DFT results

WSe3Br6 (space group P-1)
functional: r²SCAN+rVV10
total magnetic moment per atom: 0.00 μB/atom

MgRhIrH6 (space group I4mm)
functional: GGA-PBEsol
total magnetic moment per atom: 0.00 μB/atom

ilmenite-type lithium metatantalate
functional: r²SCAN
total magnetic moment per atom: 0.00 μB/atom

Ba2GaTaO6 (space group R-3m)
functional: r²SCAN
total magnetic moment per atom: 0.00 μB/atom

YbAu4 (space group I4/m)
functional: GGA-PBE
total magnetic moment per atom: 0.00 μB/atom

Bi2O2Se (space group C2/m)
functional: r²SCAN+rVV10
total magnetic moment per atom: 0.00 μB/atom

A-site-ordered perovskite LaCu3Fe4O12
functional: r²SCAN+U
total magnetic moment per atom: 0.00 μB/atom

CsAg2VTe4 (space group Pma2)
functional: GGA-PBE
total magnetic moment per atom: 0.00 μB/atom

LuNiAl (space group Pnma)
functional: r²SCAN
total magnetic moment per atom: 0.00 μB/atom

BaNiO2 (space group Pmmm)
functional: r²SCAN+U
total magnetic moment per atom: 0.00 μB/atom

double perovskite Ba2GdRuO6
functional: r²SCAN
total magnetic moment per atom: 0.00 μB/atom

Ta4Os4Rh (space group I4/mmm)
functional: GGA-PBE
total magnetic moment per atom: 0.00 μB/atom

Mg4MnO5 (space group R-3m)
functional: r²SCAN+U
total magnetic moment per atom: 0.00 μB/atom

Na2Ga2SnS6 (space group I-42d)
functional: r²SCAN+rVV10
total magnetic moment per atom: 0.00 μB/atom

EuPtAl2 (space group Cmcm)
functional: r²SCAN
total magnetic moment per atom: 0.00 μB/atom

Cs2NaCrF5 (space group I4/mmm)
functional: r²SCAN+U+rVV10
total magnetic moment per atom: 0.00 μB/atom

CsCl-type RuGa
functional: r²SCAN
total magnetic moment per atom: 0.00 μB/atom

PaRu3B (space group Pm-3m)
functional: r²SCAN
total magnetic moment per atom: 0.00 μB/atom

Li7CuO5(O2)3 (space group Cm)
functional: GGA-PBE
total magnetic moment per atom: 0.05 μB/atom

cadmium hexafluorozirconate (space group Fm-3m)
functional: PBE0
total magnetic moment per atom: 0.00 μB/atom

NaMn3Te4 (space group R-3m)
functional: r²SCAN
remark: the magnetic order is undecided
total magnetic moment per atom: 0.00 μB/atom

Y2PdPb (space group Fm-3m)
functional: GGA-PBE
total magnetic moment per atom: 0.00 μB/atom

KCaMn2O5 (space group P4/mmm)
functional: r²SCAN
remark: the magnetic order is undecided
total magnetic moment per atom: 0.00 μB/atom

Na2SrTa2O7 (space group I4/mmm)
functional: r²SCANh
total magnetic moment per atom: 0.00 μB/atom

Eu2SbAs (space group R-3m)
functional: r²SCAN
total magnetic moment per atom: 0.00 μB/atom

Ba3InSe4Cl (space group I4/mcm)
functional: r²SCAN
total magnetic moment per atom: 0.00 μB/atom

HfZrCuP2 (space group P-3m1)
functional: r²SCAN
total magnetic moment per atom: 0.00 μB/atom

Sr2TmTaO6 (space group P2_1/c)
functional: GGA-PBE
remark: 4f moments left out
total magnetic moment per atom: 0.00 μB/atom

BaCaCuHgO4 (space group P4mm)
functional: r²SCAN
total magnetic moment per atom: 0.00 μB/atom

KPbF3 (space group Cmcm)
functional: r²SCAN+rVV10
total magnetic moment per atom: 0.00 μB/atom

RbSn (space group P-43m)
functional: r²SCAN
total magnetic moment per atom: 0.00 μB/atom

ZnHfN2 (space group P3m1)
functional: r²SCAN
total magnetic moment per atom: 0.00 μB/atom